Simulation summary

SrBi2O6 (P-31m) by HSE06 -> calculated minimum direct band gap 2.91 eV
paraelectric lead bismuth niobate by HSE06 -> calculated minimum direct band gap 3.63 eV, theoretical density 8.43 g/cm^3, energy relative to the most stable decomposition products 42 meV atom⁻¹
Mg2Ga2Se2S3 (P1) by HSE06 -> calculated minimum direct band gap 3.33 eV
copper aluminium ditelluride (CuAlTe2) (I-42d) by HSE06 -> calculated minimum direct band gap 2.20 eV, calculated SOC-corrected band gap 1.99 eV; vs experiment: band gap = 2.06 eV (approximate)